## LiTlTaP3 (space group Ama2)
PBE results
remark: doubtful: it includes the strain energy of another functional's geometry
formation energy from the elements: -0.1 eV/atom

## W2TiVSe8 (space group Cmm2)
r2SCAN results
formation energy from the elements: -0.5 eV/atom

## tetragonal HfLi$_5$NAs$_2$ (space group P4/mmm)
TPSS results
formation energy from the elements: -0.8 eV/atom

## GaNbO4 (space group P-4m2)
optB88-vdW results
formation energy from the elements: -2.5 eV/atom

## GeSi2O6 (space group C2)
PBEsol results
formation energy from the elements: -2.5 eV/atom

## NaSbF4 (space group R-3m)
RPBE results
formation energy from the elements: -2.3 eV/atom

## trigonal SnHf$_3$S$_8$ (space group P$\bar{3}$m1)
rev-vdW-DF2 results
remark: doubtful: it includes the strain energy of another functional's geometry
formation energy from the elements: -1.5 eV/atom

## hexagonal tantalum(IV) carbide (TaC) (space group P6$_3$/mmc)
PBE results
formation energy from the elements: -0.3 eV/atom
observed: TaC (Fm-3m): formation enthalpy = -144.63 kJ/mol (298 K)

## monoclinic MoW$_2$HfO$_8$ (space group P2/m)
PBE results
remark: doubtful: it includes the strain energy of another functional's geometry
formation energy from the elements: -2.1 eV/atom

## monoclinic Mo$_3$NbTe$_8$ (space group Pm)
PET-OMat-S (machine-learned potential) results
remark: doubtful: it includes the strain energy of another functional's geometry
formation energy from the elements: -0.3 eV/atom

## tetragonal ordered AlP$_{0.5}$Sb$_{0.5}$ (space group P$\bar{4}$m2)
PBEsol results
formation energy from the elements: -0.3 eV/atom

## tetragonal Al$_2$CuIr (space group P4/mmm)
PBE results
formation energy from the elements: -0.6 eV/atom